Computed values

Mn<sub>6</sub>ScSi<sub>6</sub> (P6/mmm, hexagonal); r²SCAN; net spin moment 0.00 μB per atom
Sr2SiO4 (Cmc21); r2SCAN0; net spin moment 0.00 μB per atom
HgRb<sub>2</sub>SnTe<sub>4</sub> (I-42m, tetragonal); HSEsol; net spin moment 0.00 μB per atom
Sr6BiAl(BO3)6 (R-3); r²SCAN; net spin moment 0.00 μB per atom